Hf$_{4}$CuC$_{2}$S in P$\bar{6}$m2 by MACE-MPA-0 (machine-learned potential) (remark: doubtful: the cell is unstable against strain in DFT) => elastic constant C44 17.34 GPa, Poisson's ratio (Hill average) 0.346
In4AlSb5 in R3m by PET-OMat-S (machine-learned potential) => elastic constant C44 15.90 GPa, Poisson's ratio (Hill average) 0.309, Vickers hardness (empirical estimate) 2.704 GPa, longitudinal speed of sound in a polycrystal 3.545 km/s, transverse speed of sound in a polycrystal 1.862 km/s, elastic Debye temperature 189.2 K
Ta$_{5}$Ni$_{2}$ in I4/mmm by SevenNet-0 (machine-learned potential) => elastic constant C44 36.03 GPa, Poisson's ratio (Hill average) 0.424, longitudinal speed of sound in a polycrystal 4.213 km/s, transverse speed of sound in a polycrystal 1.526 km/s, elastic Debye temperature 204.2 K
Ga$_{4}$AlN$_{4}$As in I$\bar{4}$m2 by MACE-MPA-0 (machine-learned potential) (remark: doubtful: it relaxed to a cell whose proportions differ from the given one's by over 8%) => elastic constant C44 54.13 GPa, Poisson's ratio (Hill average) 0.290, Vickers hardness (empirical estimate) 7.664 GPa, longitudinal speed of sound in a polycrystal 5.620 km/s, transverse speed of sound in a polycrystal 3.054 km/s, elastic Debye temperature 427.8 K